First-principles data

r2SCAN molecular dynamics gives the recoil ejection of SiH2 from the surface of HBr-modified Si(100) (5.1 HBr nm⁻² added to the bare p(2×2) buckled-dimer surface) (kick along the outward normal to the group SiH2 as a whole, which has 2 Si-Si bonds to the surface and whose Si lies 2.05 Å below the highest atom, 1.18 nm² cell at 0 K, one trajectory after a recoil of 6.18 eV) an instantaneous restoring force experienced by the SiH2 moiety at time 8.63 fs of 3.14 eV/Å, an instantaneous restoring force experienced by the SiH2 moiety at time 18.73 fs of 3.67 eV/Å, an instantaneous restoring force experienced by the SiH2 moiety at time 31.42 fs of 3.17 eV/Å, an instantaneous restoring force experienced by the SiH2 moiety at time 48.87 fs of 1.08 eV/Å, an instantaneous restoring force experienced by the SiH2 moiety at time 75.27 fs of 0.15 eV/Å and an instantaneous restoring force experienced by the SiH2 moiety at time 106.07 fs of 0.16 eV/Å.